Calculated properties

DFT-r2SCAN predicts that intermetallic Ni₂Pt₆Sn [C2/m, #12] has an average Bader charge of Ni of 0.44 e, an average Bader charge of Pt of -0.34 e and an average Bader charge of Sn of 1.16 e.
DFT-r2SCAN gives intermetallic Tm₃Os [Pnma, #62] an average Bader charge of Tm of 1.01 e and an average Bader charge of Os of -3.02 e.